| Crystal | Symmetry | System | Method | Remark | Result |
|---|---|---|---|---|---|
| Mg2Ge3O8 | C2/m | (100) facet, d_slab = 4.9 Å | PBE+D3(BJ) | doubtful: it includes the strain energy of another functional's geometry | surface energy 1.28 J/m2 |
| Cu3Au-type Au3Pd | - | - | DFT-PBE | - | volume 17.2 Å³/atom |
| SnCsI3 | Pnma | - | DFT (r2SCAN) | doubtful: it includes the strain energy of another functional's geometry | formation energy -1.21 eV/atom |
| NiAs-type VP | - | (10-10) facet, d_slab = 10.7 Å | DFT (r2SCAN) | - | density of states within about 0.2 eV of the Fermi level 0.879 states/eV per atom |